Calculated properties

gas-phase reaction Pd(Me-amd)2 + H2O → Pd(OH)(Me-amd) + HMe-amd, Me-amd: N,N'-dimethylacetamidinato | PBE0-D3(BJ) (remark: not checked against measurements) | reaction enthalpy at 298 K: 136.4 kJ/mol | reaction entropy at 298 K and 1 bar: 50 J/(mol K)
amorphous In-Ga-Zn oxide (In:Ga:Zn = 3:1:2), In atom (bonded to 5 O; to 6 O without the defect; 2.35 Å from the defect) at an O vacancy (charge +2; the missing O was bonded to 3 In and 1 Zn; nearest metals In at 2.4 Å, In at 2.4 Å, In at 2.4 Å, Zn at 2.9 Å and In at 3.2 Å) | r²SCAN (remark: such values missed their lab check, which had only other elements; a learned potential made the glass) | quadrupole coupling C_Q of ¹¹⁵In: -251 MHz | field-gradient asymmetry η: 0.80
cleavage of SiH₂SiH₂* into 2 SiH₂* on Si-terminated MoSi₂(112) in its tetragonal phase | rev-vdW-DF2 (remark: this method missed its lab check) | activation barrier from the adsorbed reactant: 0.91 eV
atomic H adsorbed on α-cristobalite SiO2(101) with 4.9 Cl per nm², coverage of 0.61 × 10¹⁴ cm⁻² | r2SCAN+rVV10 (remark: not checked against measurements) | adsorption energy (negative if bound): -0.07 eV | adsorption energy (against half a free H2 molecule): 2.27 eV
reaction Ru(dmpd)2* → Ru(CH3C(CH2)CHC(CH2)CH2)(dmpd)* + H* on Ru(10-15), dmpd: 2,4-dimethylpentadienyl | harmonic transition-state theory on RPBE//rev-vdW-DF2 | log10 of the forward rate constant in s⁻¹ (200 °C): 7.1 | log10 of the forward rate constant in s⁻¹ (300 °C): 8.1 | log10 of the forward rate constant in s⁻¹ (400 °C): 8.8 | log10 of the backward rate constant in s⁻¹ (300 °C, per site at unit coverages): -6.4 | log10 of the reaction probability per collision from the gas (300 °C): 0.0
non-crystalline Al₂O₃ with 7.2 surface OH groups per square nanometer, reaction [C2H5S2]* + MoO2Cl2 → Cl* + [C2H5S2]MoO2Cl at a full inhibitor layer of 1,2-ethanedithiol (bound by ethanedithiol + OH* → C2H5S2* + H2O; 2.7 per nm²), slab cell with a surface area of 1.11 nm² | rev-vdW-DF2//r2SCAN+rVV10 (remark: not checked against measurements; in the adsorbed product the ligand only bridges to the surface; one patch of a glass that a learned potential made; the slab has a lower form) | reaction energy (from the separated reactants to the adsorbed products): -1.17 eV
ligand-exchange equilibrium [MoO₂(OH)₂(H₂O)] + C₆H₆O₂ ⇌ [MoO₂(C₆H₅O₂)(OH)(H₂O)] + H₂O in water, ligand, in any protonation state: catecholate | r2SCAN-D4/SMD//B3LYP-D4 with 12 explicit outer waters (remark: not checked against measurements, and ωB97M-V/SMD's mean absolute error on binding constants is 1.8 log units) | log10 of the equilibrium constant at 25 °C: 7.4
clean TiN(100) surface, (2,4-dimethylpentadienyl)(ethylcyclopentadienyl)ruthenium adsorbed on a full inhibitor layer of bis(dimethylamino)dimethylsilane (bound by SiMe2(NMe2)2 → SiC4H12N* + C2H6N*; 1.1 per nm²), less one molecule per cell,, slab cell with a surface area of 1.78 nm² | transition-state theory on r2SCAN+rVV10 (remark: not checked against measurements; its electronic state is in doubt; with estimated vibrations) | Arrhenius activation energy of molecular desorption (250 °C): 1.10 eV | log10 of the prefactor of molecular desorption in s⁻¹ (250 °C): 18.9 | log10 of the rate constant of molecular desorption in s⁻¹ (150 °C): 5.8 | log10 of the rate constant of molecular desorption in s⁻¹ (250 °C): 8.3 | log10 of the rate constant of molecular desorption in s⁻¹ (350 °C): 10.0
He + Y system (two neutral atoms in free space), in the lowest electronic state located | scalar-relativistic r2SCAN | energy of the next electron configuration found above the lowest (2.2 Å apart): 0.30 eV | energy of the next electron configuration found above the lowest (2.4 Å apart): 0.24 eV | energy of the next electron configuration found above the lowest (2.6 Å apart): 0.19 eV | energy of the next electron configuration found above the lowest (2.8 Å apart): 0.15 eV | energy of the next electron configuration found above the lowest (3 Å apart): 0.11 eV | energy of the next electron configuration found above the lowest (3.25 Å apart): 0.06 eV
one layer of pseudomorphic Cu on W(110) | GGA-PBEsol (remark: the added element's arrangement is assumed) | work function: 4.5 eV
Mo [No. 229], Al solute substituting for Mo at the 71° mixed dislocation with Burgers vector 1/2⟨111⟩, b = 1/2⟨111⟩, line direction ⟨111⟩, slip plane (110), defect spacing of 8.1 Å along the line | GGA-PBEsol | distance from Al to its nearest atom (at the core): 2.49 Å | Löwdin charge of Al (at the core): -0.61 e | distance of its best site from the core's centre: 1.3 Å | excess Voronoi volume of its best site in the clean core: -3.4 %
reactant complex of the gas-phase abstraction MoH2Cp2 + NH2 → MoHCp2 + NH3, S = 1/2 | PBE0-D3(BJ)//ωB97X-D3(BJ) (remark: not checked against measurements) | enthalpy at 298 K relative to the separated reactants: -14.7 kJ/mol